First-principles data

C8H7Cl4N2O2 (P21/m, no. 11), under 4.5 GPa pressure by SCAN+rVV10 -> density of states within about 0.4 eV of the Fermi energy 0.034 states/eV per atom
GaMo3C2 (P63/mmc, no. 194), in the V3GaC2 lattice by DFT-r2SCAN -> density of states within about 0.4 eV of the Fermi energy 0.622 states/eV per atom
ordered Hf0.25Zr0.25Ti0.5NiSi (Cm, no. 8), +2.4% [100] uniaxial strain, lateral dimensions fixed by DFT-r2SCAN -> density of states within about 0.4 eV of the Fermi energy 0.618 states/eV per atom
PbHf5C3Ge3 (P3m1) by DFT-PBEsol -> density of states within about 0.4 eV of the Fermi energy 0.516 states/eV per atom
Ge3Si2C (P3m1, no. 156) by WC -> density of states within about 0.4 eV of the Fermi energy 0.134 states/eV per atom
SnPt3Se8 (C2/m), +1.12% shear strain between [010] and [100] by rev-vdW-DF2 (remark: doubtful: it relaxed to a cell whose proportions differ from the given one's by over 8%) -> density of states within about 0.4 eV of the Fermi energy 0.234 states/eV per atom, elastic strain energy 0.206 meV per atom, shear stress τ 0.268 GPa
Ta2WNbTe8 (Pmm2, no. 25) by MS0 -> density of states within about 0.4 eV of the Fermi energy 0.599 states/eV per atom
FeMn5C2 (Pmn21, no. 31), under 4 GPa pressure by LAK -> density of states within about 0.4 eV of the Fermi energy 1.080 states/eV per atom
Al8Cu4Rh3Co (Imm2, no. 44) by AM05 -> density of states within about 0.4 eV of the Fermi energy 0.132 states/eV per atom
Ti5CrMn6 (Immm), at 10 GPa by DFT (LDA) -> density of states within about 0.4 eV of the Fermi energy 0.892 states/eV per atom
Ni2PtCuCo2Si6 (Pm, no. 6) by DFT-PBEsol -> density of states within about 0.4 eV of the Fermi energy 0.462 states/eV per atom
In3B3N4P2 (Amm2, no. 38) by rev-vdW-DF2 -> density of states within about 0.4 eV of the Fermi energy 0.196 states/eV per atom